{"compound": "Li2RuO3", "space_group": "C2/m", "method": "DFT-LDA", "remark": "doubtful: it includes the strain energy of another functional's geometry", "energy relative to the ordered Immm structure [meV per atom]": -27.75}
{"compound": "SnCd2S3", "space_group": "C2/m", "system": "C2/m order", "method": "vdW-DF3-opt2", "remark": "doubtful: it includes the strain energy of another functional's geometry", "energy relative to the ordered Immm structure [meV per atom]": -10.16}
{"compound": "Lu2SSe2", "space_group": "Imm2", "method": "SevenNet-l3i5 (machine-learned potential)", "energy relative to the ordered Immm structure [meV per atom]": -7.727}
{"compound": "YbCs2BrCl3", "space_group": "Cmme", "method": "HSE", "energy relative to the ordered Immm structure [meV per atom]": -2.079}
{"compound": "CaMg2CdTe3Se", "space_group": "P1", "method": "r²SCAN", "energy relative to the ordered Immm structure [meV per atom]": -0.976}